First-principles data

When Si₀.₈B₀.₂O₁.₁₅₇N₀.₄₉₆ glass is calculated with r²SCAN+rVV10 (remark: a learned potential made the glass), the longitudinal sound speed c_L is 7.17 km/s and the shear wave velocity is 4.14 km/s. When (B₂O₃)₀.₄₆(SiO₂)₀.₂₉₂(MgO)₀.₂₄₈ glass is calculated with r²SCAN+rVV10 (remark: a learned potential made the glass), the longitudinal sound speed c_L is 5.00 km/s and the shear wave velocity is 2.93 km/s. When (SiO₂)₀.₇₉₅(B₂O₃)₀.₁₅₁(Li₂O)₀.₀₅₄ glass is calculated with r²SCAN+rVV10 (remark: a learned potential made the glass; the cells have voids), the longitudinal sound speed c_L is 5.27 km/s and the shear wave velocity is 3.16 km/s. When (SiO₂)₀.₈₂₄(B₂O₃)₀.₀₈₈(Y₂O₃)₀.₀₈₈ glass is calculated with r²SCAN+rVV10 (remark: a learned potential made the glass), the longitudinal sound speed c_L is 5.24 km/s and the shear wave velocity is 3.04 km/s. When (SiO₂)₀.₆₇₁(Al₂O₃)₀.₀₉₂(TiO₂)₀.₁₇₃(B₂O₃)₀.₀₆₄ glass is calculated with r²SCAN+rVV10 (remark: a learned potential made the glass; the cells have voids), the longitudinal sound speed c_L is 5.52 km/s and the shear wave velocity is 3.26 km/s.